{"compound": "Al2 Co1 Fe1", "space_group": "P4/mmm, no. 123", "method": "DFT (PBEsol)", "electronic density of states near the Fermi level (within about 0.4 eV) [states/eV per atom]": 0.780, "spin polarisation near the Fermi level [%]": -37.18, "maximum site-projected spin moment [μ_B]": 0.549}